Q: What does r2SCAN+rVV10 give for a full inhibitor layer of (dimethylamino)trimethylsilane (bound by SiMe3(NMe2) + H* → SiC3H9* + C2H7N) on α-cristobalite SiO₂(101) slab terminated by single silanols at a coverage of 4.9 nm⁻² (1.63 nm² cell, 2.5 molecules per nm²)?
A: The maximum gap diameter in the layer after loss of its most weakly bound molecule is 5.7 Å, the van der Waals surface coverage is 0.76, the diameter of the largest pinhole in the layer is 2.5 Å and the average adsorbate height above the surface (to the top atom of each molecule) is 3.4 Å.

Task: estimate the r2SCAN+rVV10 result for a full inhibitor layer of benzenethiol (bound by PhSH → C6H5S* + ½ H2) on Cu(111) (clean surface) (1.48 nm² cell, 5.4 molecules per nm²) (remark: the full layer is bonded otherwise than a lone molecule).
Answer: maximum gap diameter in the layer after loss of its most weakly bound molecule 1.7 Å, van der Waals surface coverage 1, diameter of the largest pinhole in the layer 0.1 Å and average adsorbate height above the surface (to the top atom of each molecule) 6.9 Å

Q: What does r2SCAN+rVV10 give for a full inhibitor layer of hexanethiol (bound by HexSH + OH* → C6H13S* + H2O) on amorphous Al2O3 with 7.2 OH per nm² (1.11 nm² cell, 4.5 molecules per nm²) (remark: one patch of a glass that a learned potential made; the slab has a lower form)?
A: The maximum gap diameter in the layer after loss of its most weakly bound molecule is 1.6 Å, the van der Waals surface coverage is 1, the diameter of the largest pinhole in the layer is 0.3 Å and the average adsorbate height above the surface (to the top atom of each molecule) is 7.0 Å.

Task: estimate the r2SCAN+rVV10 result for a full inhibitor layer of ethanethiol (bound by EtSH → C2H5S* + ½ H2) on bare (100) face of TiN (1.78 nm² cell, 5.0 molecules per nm²).
Answer: maximum gap diameter in the layer after loss of its most weakly bound molecule 2.4 Å, van der Waals surface coverage 0.93, diameter of the largest pinhole in the layer 1.2 Å and average adsorbate height above the surface (to the top atom of each molecule) 5.0 Å

Q: What does r2SCAN+rVV10 give for a full inhibitor layer of trimethoxy(phenyl)silane (bound by SiPh(OMe)3 → SiC9H13O3* + ½ H2) on bare W(110) (1.48 nm² cell, 1.3 molecules per nm²) (remark: a molecule has in effect broken)?
A: The maximum gap diameter in the layer after loss of its most weakly bound molecule is 5.4 Å, the van der Waals surface coverage is 0.80, the diameter of the largest pinhole in the layer is 3.0 Å and the average adsorbate height above the surface (to the top atom of each molecule) is 6.0 Å.

Q: What does r2SCAN+rVV10 give for a full inhibitor layer of tris(dimethylamino)(methyl)silane (bound by SiMe(NMe2)3 + H* → SiC5H15N2* + C2H7N) on amorphous HfO₂ with 6.7×10¹⁴ OH/cm² (1.19 nm² cell, 1.7 molecules per nm²) (remark: one patch of a glass that a learned potential made; this layer may not form)?
A: The maximum gap diameter in the layer after loss of its most weakly bound molecule is 7.4 Å, the van der Waals surface coverage is 0.74, the diameter of the largest pinhole in the layer is 3.2 Å and the average adsorbate height above the surface (to the top atom of each molecule) is 4.0 Å.

Q: What does r2SCAN+rVV10 give for a full inhibitor layer of trimethylamine (bound by NMe3 → C3H8N* + ½ H2) on Ru(0001) (clean surface) (1.57 nm² cell, 3.2 molecules per nm²)?
A: The maximum gap diameter in the layer after loss of its most weakly bound molecule is 3.9 Å, the van der Waals surface coverage is 0.82, the diameter of the largest pinhole in the layer is 2.3 Å and the average adsorbate height above the surface (to the top atom of each molecule) is 4.0 Å.

Task: estimate the r2SCAN+rVV10 result for a full inhibitor layer of pyridine (bound by pyridine → C5H4N* + ½ H2) on bare Mo(110) (1.54 nm² cell, 4.6 molecules per nm²).
Answer: maximum gap diameter in the layer after loss of its most weakly bound molecule 1.5 Å, van der Waals surface coverage 0.93, diameter of the largest pinhole in the layer 1.1 Å and average adsorbate height above the surface (to the top atom of each molecule) 5.1 Å

Task: estimate the r2SCAN+rVV10 result for a full inhibitor layer of imidazole (bound by imidazole → C3H3N2* + H*, opening a bond of the surface) on a-Si₃N₄ surface bearing 4.3 NH₂ groups and 4.3 NH groups per nm² (1.16 nm² cell, 1.7 molecules per nm²) (remark: one more molecule would fit; one patch of a glass that a learned potential made; sensitive to the site; the slab has a lower form; this layer may not form).
Answer: maximum gap diameter in the layer after loss of its most weakly bound molecule 8.6 Å, van der Waals surface coverage 0.40, diameter of the largest pinhole in the layer 6.1 Å and average adsorbate height above the surface (to the top atom of each molecule) 3.6 Å